Crystal; Symmetry; Theory; SOC-corrected r2SCAN band gap [eV]; expt.
O3-NaScO2; R-3m; r²SCAN + SOC; 4.58; -
thallium dihydrogen phosphite; Pna21, no. 33; r²SCAN + SOC; 3.92; -
Rb2NaScI6; Fm-3m, no. 225; r²SCAN + SOC; 2.35; -
Cs2LuP2S7; C2, no. 5; r²SCAN + SOC; 2.62; -
Ba6OSe3S2; C2/m, no. 12; r²SCAN + SOC; 2.16; -
Li2CoAlO4; C2/m, no. 12; r²SCAN + SOC; 2.14; -
NbHTe2; R3m, no. 160; r²SCAN + SOC; 1.14; -
SiSe2; P-4m2; r²SCAN + SOC; 1.26; SiSe2 (phase not stated): band gap 2.4 eV
C11H11CaNO7; P-1; r²SCAN + SOC; 2.27; -
gallium(II) sulfide; C2/m, no. 12; r²SCAN + SOC; 2.25; GaS (P63/mmc): band gap 2.5 eV
Na2MgGeBr6; R3; r²SCAN + SOC; 3.44; -
C13H14O3S; P-1, no. 2; r²SCAN + SOC; 3.46; -
NaBa2AgH6; Fm-3m, no. 225; r²SCAN + SOC; 1.41; -
C20H18N2O2S2; P-1, no. 2; r²SCAN + SOC; 1.38; -
CsCuS4; P-1, no. 2; r²SCAN + SOC; 1.36; -
BaH2P2O6·2H2O; C2221, no. 20; r²SCAN + SOC; 6.06; -